{"formula": "crystal of CuScO2 with calcium doping of 10^18 per cm³, thermally annealed at 400 °C following 600 °C growth at anion share 0 and copper share 1 under hydrogen at 10^−1 bar", "xc": "VASP (PBEsol with hybrid band edges)", "remark": "hydrogen from H2 or its compound with the anion, whichever gives it the lower chemical potential; in holes, at the solubility limit", "common logarithm of the doping limit per cubic centimetre": 17.42}
{"formula": "SnS, doped with 10^20.2 cm⁻³ Na, grown at 550 °C with anion share 1", "xc": "VASP (PBEsol with hybrid band edges)", "remark": "in holes, at the solubility limit", "common logarithm of the doping limit per cubic centimetre": 20.32}
{"formula": "gallium-doped germanium grown at 840 °C with a dopant concentration of 10^20.01 cm⁻³", "xc": "VASP (PBEsol with hybrid band edges)", "remark": "in holes, at the solubility limit", "common logarithm of the doping limit per cubic centimetre": 20.62}
{"formula": "Be-doped GaAs (10^17.5 cm⁻³) grown at 550 °C with an anion share of 0.5", "xc": "VASP (PBEsol with hybrid band edges)", "remark": "in holes, at the solubility limit", "common logarithm of the doping limit per cubic centimetre": 19.41}